| formula | space group | case | functional | change in volume [%] |
|---|---|---|---|---|
| LiScS<sub>2</sub> | R-3m | under 2 GPa pressure | PBEsol | -3.076 |